First-principles data

When ordered Hf0.5Zr1.5Pd in P4mm, #99 is calculated with r2SCAN, the ΔEf is -0.50 eV atom⁻¹.

We ran r²SCAN+rVV10 on Rb4P3 in Cmcm, #63 and found that its ΔEf is -0.50 eV atom⁻¹.

We ran LDA on Ni4GaSi7 in P-43m and found that its ΔEf is -0.48 eV atom⁻¹.

We ran r2SCAN on CuNb2 in Fmmm, #69 and found that its ΔEf is 0.03 eV atom⁻¹.